HfSe2, sheet, two layers, turned 180°, Se over a hollow by optB86b-vdW -> ionization potential 6.2 eV
orthorhombic Sc2AlN3 (No. 71) by DFT-PBE -> direction-averaged hole mass mh (harmonic mean) 0.391 mₑ
cubic SrZrO3 by B3LYP -> computed Eg 5.3 eV
GaSe, freestanding sheet, parallel-stacked bilayer, Se on top of Ga by DFT (LDA) -> ionization potential 5.6 eV
tetragonal KAlF4 (No. 119) by DFT-PBEsol -> electron band mass 0.58 mₑ
V2CAs MAX phase by DFT-r2SCAN -> formation enthalpy -0.7 eV/atom
tetragonal SrCaH4 (No. 129), periodic 2/2 multilayer by PET-OMat-S+D3(BJ) (machine-learned potential) -> volume 15 Å³ per atom
SnPbCSi (Pm), 4 + 4 superlattice by DFT-r2SCAN -> DOS near EF (about ±0.4 eV) 0.164 states/eV per atom
tetragonal BaZnNF (No. 129) by DFT-PBE -> volume 17 Å³ per atom
Bi2Te2S, sheet, two layers, turned 180°, Te over Te by r2SCAN+D3(BJ) -> electron affinity (EA) 4.4 eV
HfTiCN (Pm), 2 + 2 superlattice by WC -> volume 11 Å³ per atom
tetragonal Ba2F2IBr (No. 99), periodic 1/1 multilayer by DFT (LDA) -> average high-frequency dielectric constant 3.444, orientationally averaged refractive index in the long-wavelength limit 1.856, Δn (ne − no) -0.046
trigonal Sc2InN3 (No. 156) by DFT-PBEsol -> crystal density 4.667 g cm⁻³, average distance from each atom to its closest neighbor 2.100 Å, a 3.471 Å, c lattice constant 8.416 Å, Sc–neighbour distance averaged over the 4 closest atoms 2.101 Å
tetragonal W6ReMo (No. 115), periodic 1/1 multilayer by optB86b-vdW -> DOS near EF (about ±0.4 eV) 0.584 states/eV per atom
InGaSSe, freestanding sheet, parallel-stacked bilayer, Se on top of Ga by revPBE+D3(BJ) -> computed lowest direct bandgap 1.286 eV
La2MnCoGe2 (P-4m2) by DFT-PBEsol (remark: doubtful) -> maximum local spin moment 2.004 Bohr magnetons
monoclinic HfZrS2TeSe (No. 6), periodic 2/2 multilayer by PBE+D3(BJ) -> volume 25 Å³ per atom
SnGeSTe (P4mm) by DFT-PBEsol -> volume 26 Å³ per atom
GeBiSbS4, freestanding sheet, two monolayers in the same orientation, sulfur above sulfur by HSE03 (remark: doubtful: the step to a band edge, which was taken from another method's bands, may not hold here) -> work function 6.5 eV
hexagonal TaMoSe4 (No. 187) by SCAN (remark: doubtful: it includes the strain energy of another functional's geometry) -> formation enthalpy -0.8 eV/atom
monoclinic Ga3AlP2SbAs (No. 8), periodic 3/3 multilayer by DFT-PBE -> computed Eg 0.2 eV
cubic FeMo (No. 221), periodic 1/1 multilayer by EAM (force field) -> volume 14 Å³ per atom
MoSe2, freestanding sheet, bilayer, 180° twist, Se on top of Se by DFT-r2SCAN -> ionization potential 5.5 eV
B3 AlAs by DFT-PBE -> formation enthalpy -0.5 eV/atom [experiment: formation enthalpy = -27.8 kcal/mol (298 K)]